Relaxed structures from a DFT study of the etch step (*O)2SiF2 + Cl2(g) → (*O)SiClF2 + *OCl (Cl2 breaking the Si-O back bond) on amorphous SiO2 with 4.1 F per nm²

They can include metastable forms and reference structures, such as a clean host or a free molecule. Learned potentials proposed many of the starting structures, and made any amorphous part.

A slab (Cl2F6H6O54Si29), relaxed in r2SCAN+rVV10 with the first 34 atoms held:
97
Lattice="12.0481 0 0 -0.1842 12.0409 0 0 0 25" pbc="T T F"
H 6.495 8.504 6
H 1.397 2.37 6.221
H 5.891 4.253 6.189
H 11.44 11.547 6.235
O 0.269 11.591 6.618
O 0.771 2.226 6.933
O 8.161 3.645 7.092
H 10.633 4.226 7.212
Si 6.606 3.958 7.436
Si 6.571 8.685 7.449
Si 0.771 0.764 7.654
O 7.192 10.182 7.744
H 2.94 4.14 7.884
Si 9.444 3.98 8.027
O 5.941 2.668 8.148
O 7.549 7.546 8.092
O 5.076 8.57 8.086
O 2.237 0.405 8.21
O 6.488 5.182 8.481
O 9.145 0.083 8.704
O 11.695 0.874 8.784
O 9.067 5.368 8.81
O 3.884 10.753 8.875
O 9.703 2.679 8.951
Si 7.654 6.183 8.968
Si 7.948 10.878 9.001
Si 3.326 0.06 9.347
Si 10.2 1.178 9.301
Si 4.285 9.267 9.312
O 8.806 9.659 9.647
O 2.968 8.441 9.835
O 6.863 11.426 10.101
O 5.329 9.28 10.562
O 2.308 11.819 10.685
Si 3.015 4.299 9.329
O 3.019 5.894 9.463
O 4.471 1.163 9.659
Si 5.36 2.514 9.661
O 4.383 3.747 9.988
O 1.804 3.596 10.148
O 7.305 6.459 10.517
Si 2.848 7.023 10.574
O 6.539 2.622 10.78
O 10.346 1.101 10.902
Si 9.182 9.482 11.223
O 1.402 6.786 11.274
O 10.66 10.026 11.5
O 11.739 3.283 11.551
O 4.125 7.037 11.588
Si 1.309 3.317 11.668
O 9.005 7.965 11.738
Si 7.101 11.497 11.709
O 9.047 3.186 11.755
Si 10.46 2.372 11.911
Si 4.969 8.398 11.923
Si 7.613 2.446 11.977
Si 7.663 7.084 11.954
Si 2.001 0.291 12.134
O 7.958 0.872 12.056
O 8.144 10.35 12.099
O 1.966 1.924 12.21
O 0.312 11.825 12.345
O 6.404 7.949 12.524
O 1.714 4.579 12.635
Si 1.177 6.117 12.741
O 5.848 11.362 12.731
Si 11.41 10.617 12.802
O 3.998 9.265 12.876
O 7.987 5.921 13.02
O 11.709 6.097 13.345
O 0.234 9.369 13.338
O 2.739 11.613 13.257
O 10.721 1.84 13.402
O 7.095 2.816 13.47
O 1.917 7.197 13.714
O 10.359 11.265 13.872
Si 3.355 10.282 13.962
Si 1.133 8.485 14.36
Si 5.895 11.386 14.374
Si 10.264 0.719 14.46
Si 8.54 5.672 14.501
F 9.178 4.233 14.58
O 8.74 1.066 14.85
Si 7.371 1.927 14.814
O 6.187 0.842 14.932
Si 11.297 6.494 14.882
O 9.699 6.709 14.923
O 2.268 9.501 14.884
F 7.117 10.521 14.855
O 4.54 10.752 14.941
O 0.046 7.82 15.376
F 7.361 5.777 15.523
F 11.141 0.864 15.753
F 11.685 5.307 15.836
F 7.289 2.883 16.049
Cl 4.591 6.604 15.976
Cl 2.813 6.681 16.871

A slab (Cl2F6H6O54Si29), relaxed in r2SCAN+rVV10 with the first 34 atoms held:
97
Lattice="12.0481 0 0 -0.1842 12.0409 0 0 0 25" pbc="T T F"
H 6.495 8.504 6
H 1.397 2.37 6.221
H 5.891 4.253 6.189
H 11.44 11.547 6.235
O 0.269 11.591 6.618
O 0.771 2.226 6.933
O 8.161 3.645 7.092
H 10.633 4.226 7.212
Si 6.606 3.958 7.436
Si 6.571 8.685 7.449
Si 0.771 0.764 7.654
O 7.192 10.182 7.744
H 2.94 4.14 7.884
Si 9.444 3.98 8.027
O 5.941 2.668 8.148
O 7.549 7.546 8.092
O 5.076 8.57 8.086
O 2.237 0.405 8.21
O 6.488 5.182 8.481
O 9.145 0.083 8.704
O 11.695 0.874 8.784
O 9.067 5.368 8.81
O 3.884 10.753 8.875
O 9.703 2.679 8.951
Si 7.654 6.183 8.968
Si 7.948 10.878 9.001
Si 3.326 0.06 9.347
Si 10.2 1.178 9.301
Si 4.285 9.267 9.312
O 8.806 9.659 9.647
O 2.968 8.441 9.835
O 6.863 11.426 10.101
O 5.329 9.28 10.562
O 2.308 11.819 10.685
Si 3.013 4.296 9.33
O 3.01 5.892 9.469
O 4.47 1.164 9.658
Si 5.359 2.515 9.663
O 4.384 3.749 9.985
O 1.804 3.593 10.149
O 7.307 6.455 10.52
Si 2.847 7.024 10.576
O 6.53 2.617 10.793
O 10.336 1.087 10.901
Si 9.183 9.479 11.221
O 1.407 6.796 11.289
O 11.723 3.265 11.524
O 10.663 10.019 11.495
O 4.138 7.041 11.576
Si 1.289 3.309 11.661
O 9.009 7.962 11.734
Si 7.102 11.492 11.71
O 9.04 3.179 11.752
Si 10.449 2.36 11.906
Si 4.977 8.405 11.922
Si 7.609 2.439 11.985
Si 7.669 7.079 11.958
Si 1.999 0.29 12.133
O 7.957 0.864 12.058
O 8.145 10.344 12.099
O 1.955 1.923 12.21
O 0.313 11.818 12.34
O 6.407 7.947 12.523
O 1.652 4.571 12.637
Si 1.157 6.119 12.748
O 5.849 11.353 12.734
Si 11.414 10.608 12.797
O 3.997 9.258 12.878
O 7.997 5.924 13.029
O 11.684 6.131 13.34
O 0.24 9.358 13.329
O 2.736 11.61 13.258
O 10.72 1.831 13.397
O 7.117 2.796 13.489
Cl 4.623 5.014 13.512
O 1.911 7.177 13.738
O 10.368 11.252 13.872
Si 3.351 10.279 13.962
Si 1.128 8.479 14.362
Si 5.9 11.37 14.378
Si 10.278 0.707 14.458
Si 8.532 5.666 14.516
F 9.189 4.233 14.576
Si 7.39 1.907 14.831
F 7.112 10.487 14.849
O 8.755 1.039 14.858
Cl 4.252 3.607 14.875
Si 11.284 6.503 14.888
O 9.686 6.71 14.947
O 2.268 9.492 14.884
O 4.537 10.747 14.941
O 6.208 0.818 14.952
O 0.044 7.824 15.386
F 7.353 5.743 15.536
F 11.168 0.858 15.742
F 11.691 5.303 15.817
F 7.33 2.852 16.073

A slab (Cl2F6H6O54Si29), relaxed in r2SCAN+rVV10 with the first 34 atoms held:
97
Lattice="12.0481 0 0 -0.1842 12.0409 0 0 0 25" pbc="T T F"
H 6.495 8.504 6
H 1.397 2.37 6.221
H 5.891 4.253 6.189
H 11.44 11.547 6.235
O 0.269 11.591 6.618
O 0.771 2.226 6.933
O 8.161 3.645 7.092
H 10.633 4.226 7.212
Si 6.606 3.958 7.436
Si 6.571 8.685 7.449
Si 0.771 0.764 7.654
O 7.192 10.182 7.744
H 2.94 4.14 7.884
Si 9.444 3.98 8.027
O 5.941 2.668 8.148
O 7.549 7.546 8.092
O 5.076 8.57 8.086
O 2.237 0.405 8.21
O 6.488 5.182 8.481
O 9.145 0.083 8.704
O 11.695 0.874 8.784
O 9.067 5.368 8.81
O 3.884 10.753 8.875
O 9.703 2.679 8.951
Si 7.654 6.183 8.968
Si 7.948 10.878 9.001
Si 3.326 0.06 9.347
Si 10.2 1.178 9.301
Si 4.285 9.267 9.312
O 8.806 9.659 9.647
O 2.968 8.441 9.835
O 6.863 11.426 10.101
O 5.329 9.28 10.562
O 2.308 11.819 10.685
Si 3.015 4.297 9.331
O 3.003 5.892 9.466
O 4.47 1.167 9.66
Si 5.364 2.516 9.67
O 4.388 3.753 9.986
O 1.813 3.588 10.158
O 7.276 6.443 10.515
Si 2.839 7.023 10.576
O 6.518 2.62 10.828
O 10.335 1.082 10.903
Si 9.19 9.446 11.22
O 1.39 6.79 11.277
O 11.724 3.269 11.529
O 10.685 9.934 11.525
O 4.119 7.038 11.584
O 9.043 3.179 11.731
Si 1.291 3.309 11.668
O 8.976 7.923 11.701
Si 7.113 11.478 11.706
Si 10.449 2.362 11.899
Si 7.611 7.089 11.949
Si 4.941 8.414 11.915
Si 7.618 2.442 12.008
Si 1.99 0.276 12.136
O 7.934 0.861 12.086
O 8.182 10.353 12.092
O 1.931 1.91 12.219
O 0.313 11.771 12.334
O 6.384 8.01 12.506
O 1.661 4.576 12.644
Si 1.159 6.127 12.745
O 5.851 11.292 12.706
O 3.949 9.272 12.85
Si 11.43 10.555 12.817
O 7.794 5.96 13.09
O 2.726 11.616 13.277
O 10.696 1.843 13.399
O 11.688 6.173 13.358
O 0.273 9.335 13.394
O 7.225 2.822 13.543
O 1.964 7.167 13.71
O 10.378 11.25 13.864
Si 3.351 10.281 13.966
Si 5.906 11.345 14.344
Cl 5.239 5.086 14.432
Si 1.196 8.445 14.392
Si 10.296 0.702 14.459
Si 7.108 5.843 14.549
Cl 9.466 8.723 14.783
F 7.137 10.51 14.848
O 6.193 0.813 14.857
O 8.777 0.999 14.897
Si 7.409 1.863 14.854
Si 11.257 6.565 14.888
O 2.311 9.477 14.918
O 4.557 10.725 14.929
O 9.698 7.065 15.009
F 6.942 7.232 15.26
F 8.042 4.951 15.429
O 0.198 7.724 15.457
F 11.217 0.858 15.72
F 11.314 5.267 15.76
F 7.285 2.692 16.169

A slab (Cl2F6H6O54Si29), relaxed in r2SCAN+rVV10 with the first 34 atoms held:
97
Lattice="12.0481 0 0 -0.1842 12.0409 0 0 0 25" pbc="T T F"
H 6.495 8.504 6
H 1.397 2.37 6.221
H 5.891 4.253 6.189
H 11.44 11.547 6.235
O 0.269 11.591 6.618
O 0.771 2.226 6.933
O 8.161 3.645 7.092
H 10.633 4.226 7.212
Si 6.606 3.958 7.436
Si 6.571 8.685 7.449
Si 0.771 0.764 7.654
O 7.192 10.182 7.744
H 2.94 4.14 7.884
Si 9.444 3.98 8.027
O 5.941 2.668 8.148
O 7.549 7.546 8.092
O 5.076 8.57 8.086
O 2.237 0.405 8.21
O 6.488 5.182 8.481
O 9.145 0.083 8.704
O 11.695 0.874 8.784
O 9.067 5.368 8.81
O 3.884 10.753 8.875
O 9.703 2.679 8.951
Si 7.654 6.183 8.968
Si 7.948 10.878 9.001
Si 3.326 0.06 9.347
Si 10.2 1.178 9.301
Si 4.285 9.267 9.312
O 8.806 9.659 9.647
O 2.968 8.441 9.835
O 6.863 11.426 10.101
O 5.329 9.28 10.562
O 2.308 11.819 10.685
Si 3.018 4.298 9.331
O 3.01 5.893 9.468
O 4.47 1.166 9.659
Si 5.364 2.515 9.669
O 4.39 3.752 9.987
O 1.814 3.592 10.158
O 7.279 6.441 10.518
Si 2.84 7.024 10.578
O 6.521 2.612 10.823
O 10.339 1.083 10.902
Si 9.188 9.443 11.221
O 1.39 6.792 11.276
O 11.725 3.271 11.527
O 10.682 9.936 11.528
O 4.117 7.041 11.59
O 9.045 3.181 11.723
Si 1.292 3.313 11.668
O 8.975 7.921 11.706
Si 7.115 11.477 11.705
Si 10.45 2.365 11.896
Si 4.94 8.418 11.915
Si 7.624 2.436 11.998
Si 7.607 7.09 11.955
Si 1.99 0.281 12.135
O 7.947 0.856 12.08
O 8.178 10.348 12.093
O 1.933 1.914 12.217
O 0.311 11.779 12.331
O 6.384 8.019 12.502
O 1.657 4.579 12.645
Si 1.159 6.131 12.746
O 5.853 11.301 12.706
O 3.949 9.279 12.848
Si 11.43 10.562 12.815
O 7.781 5.969 13.1
O 2.724 11.621 13.278
O 10.692 1.851 13.399
O 11.687 6.179 13.359
O 0.281 9.347 13.391
O 7.231 2.812 13.531
O 1.964 7.173 13.707
O 10.375 11.26 13.861
Si 3.352 10.287 13.966
Si 5.906 11.354 14.343
F 5.837 4.888 14.439
Si 1.199 8.452 14.39
Si 10.293 0.711 14.46
Si 7.171 5.71 14.573
Cl 9.502 8.766 14.758
F 7.138 10.521 14.849
O 6.193 0.819 14.862
O 8.776 1.009 14.908
Si 7.407 1.87 14.852
Si 11.253 6.581 14.885
O 2.316 9.481 14.92
O 4.559 10.729 14.929
O 9.698 7.104 14.991
F 8.25 4.88 15.347
O 0.2 7.734 15.455
Cl 6.646 7.328 15.647
F 11.22 0.862 15.718
F 11.293 5.29 15.767
F 7.268 2.716 16.155

A slab (Cl2F6H6O54Si29), relaxed in r2SCAN+rVV10 with the first 34 atoms held:
97
Lattice="12.0481 0 0 -0.1842 12.0409 0 0 0 25" pbc="T T F"
H 6.495 8.504 6
H 1.397 2.37 6.221
H 5.891 4.253 6.189
H 11.44 11.547 6.235
O 0.269 11.591 6.618
O 0.771 2.226 6.933
O 8.161 3.645 7.092
H 10.633 4.226 7.212
Si 6.606 3.958 7.436
Si 6.571 8.685 7.449
Si 0.771 0.764 7.654
O 7.192 10.182 7.744
H 2.94 4.14 7.884
Si 9.444 3.98 8.027
O 5.941 2.668 8.148
O 7.549 7.546 8.092
O 5.076 8.57 8.086
O 2.237 0.405 8.21
O 6.488 5.182 8.481
O 9.145 0.083 8.704
O 11.695 0.874 8.784
O 9.067 5.368 8.81
O 3.884 10.753 8.875
O 9.703 2.679 8.951
Si 7.654 6.183 8.968
Si 7.948 10.878 9.001
Si 3.326 0.06 9.347
Si 10.2 1.178 9.301
Si 4.285 9.267 9.312
O 8.806 9.659 9.647
O 2.968 8.441 9.835
O 6.863 11.426 10.101
O 5.329 9.28 10.562
O 2.308 11.819 10.685
Si 3.017 4.3 9.334
O 3.009 5.895 9.475
O 4.47 1.166 9.66
Si 5.365 2.515 9.669
O 4.39 3.751 9.986
O 1.814 3.598 10.166
O 7.291 6.443 10.52
Si 2.833 7.026 10.584
O 6.523 2.615 10.822
O 10.345 1.077 10.901
Si 9.191 9.442 11.222
O 1.382 6.791 11.28
O 11.721 3.27 11.529
O 10.688 9.927 11.525
O 4.112 7.046 11.597
O 9.054 3.179 11.722
Si 1.286 3.317 11.673
O 8.977 7.925 11.729
Si 7.121 11.479 11.705
Si 10.454 2.354 11.9
Si 4.938 8.423 11.914
Si 7.632 2.437 11.993
Si 7.606 7.094 11.958
Si 1.995 0.281 12.137
O 7.958 0.858 12.07
O 8.183 10.35 12.092
O 1.923 1.914 12.218
O 0.329 11.751 12.348
O 6.388 8.035 12.485
O 1.638 4.584 12.655
O 5.865 11.316 12.716
Si 1.146 6.139 12.756
O 3.957 9.293 12.847
Si 11.428 10.546 12.822
O 7.732 5.969 13.11
O 2.75 11.643 13.275
O 10.701 1.824 13.396
O 11.676 6.192 13.382
O 0.24 9.314 13.423
O 7.247 2.808 13.528
O 1.972 7.181 13.701
O 10.374 11.226 13.865
Si 3.371 10.307 13.962
F 5.808 4.827 14.45
Si 1.218 8.457 14.4
Si 5.93 11.359 14.355
Si 10.304 0.678 14.456
Si 7.062 5.765 14.567
O 9.773 7.529 14.663
Si 7.434 1.873 14.85
F 7.156 10.51 14.846
O 6.219 0.821 14.889
O 8.791 0.996 14.906
Si 11.2 6.713 14.857
O 2.323 9.506 14.906
O 4.576 10.737 14.933
F 8.17 5.112 15.46
Cl 6.369 7.411 15.494
O 0.255 7.731 15.486
F 11.234 0.834 15.711
F 11.02 5.49 15.814
Cl 9.478 8.506 16.025
F 7.333 2.761 16.129

A slab (Cl2F6H6O54Si29), relaxed in r2SCAN+rVV10 with the first 34 atoms held:
97
Lattice="12.0481 0 0 -0.1842 12.0409 0 0 0 25" pbc="T T F"
H 6.495 8.504 6
H 1.397 2.37 6.221
H 5.891 4.253 6.189
H 11.44 11.547 6.236
O 0.269 11.59 6.618
O 0.771 2.226 6.933
O 8.161 3.645 7.092
H 10.634 4.226 7.212
Si 6.606 3.958 7.436
Si 6.571 8.685 7.449
Si 0.771 0.764 7.654
O 7.192 10.182 7.744
H 2.94 4.14 7.884
Si 9.444 3.98 8.027
O 5.941 2.668 8.148
O 7.549 7.546 8.092
O 5.076 8.57 8.086
O 2.237 0.405 8.21
O 6.488 5.182 8.481
O 9.145 0.083 8.704
O 11.695 0.874 8.784
O 9.067 5.368 8.81
O 3.884 10.753 8.875
O 9.703 2.679 8.951
Si 7.654 6.183 8.968
Si 7.948 10.878 9
Si 3.326 0.06 9.346
Si 10.2 1.178 9.301
Si 4.285 9.267 9.312
O 8.806 9.659 9.647
O 2.968 8.441 9.835
O 6.863 11.426 10.101
O 5.329 9.28 10.562
O 2.308 11.819 10.685
Si 3.015 4.296 9.33
O 3 5.89 9.481
O 4.469 1.166 9.66
Si 5.362 2.516 9.663
O 4.388 3.752 9.987
O 1.811 3.572 10.14
O 7.299 6.471 10.51
Si 2.83 7.027 10.583
O 6.541 2.623 10.783
O 10.365 1.1 10.901
Si 9.169 9.464 11.231
O 1.377 6.797 11.282
O 11.742 3.296 11.545
O 10.655 9.978 11.533
O 4.105 7.049 11.6
O 9.063 3.197 11.726
Si 1.31 3.314 11.661
Si 7.108 11.511 11.707
O 8.978 7.949 11.759
Si 10.468 2.379 11.9
Si 4.952 8.411 11.923
O 7.983 0.881 12.039
Si 7.634 2.458 11.965
Si 7.621 7.087 11.96
Si 1.99 0.28 12.134
O 8.136 10.349 12.098
O 1.936 1.912 12.213
O 0.318 11.769 12.354
O 6.388 7.977 12.523
O 1.728 4.582 12.615
O 5.85 11.412 12.728
Si 1.179 6.115 12.75
Si 11.398 10.582 12.834
O 4.001 9.293 12.875
O 7.891 5.827 12.985
O 2.74 11.63 13.263
O 10.716 1.855 13.399
O 11.74 6.07 13.441
O 0.185 9.336 13.436
O 7.153 2.831 13.466
O 1.949 7.201 13.7
O 10.345 11.27 13.875
Si 3.364 10.305 13.967
Cl 7.059 5.818 14.45
Si 1.163 8.467 14.396
Si 5.894 11.445 14.37
Si 10.27 0.726 14.456
Si 7.397 1.959 14.817
F 7.126 10.592 14.846
O 6.188 0.899 14.94
O 8.751 1.074 14.861
O 2.294 9.505 14.887
O 4.549 10.792 14.939
Si 11.589 6.299 15.059
O 10.057 6.242 15.534
O 0.199 7.734 15.481
F 11.163 0.877 15.738
F 0.337 5.142 15.769
F 7.369 2.937 16.035
Cl 8.447 8.531 16.597
Si 9.292 6.736 16.869
F 8.214 5.681 17.285
F 10.34 6.822 18.036
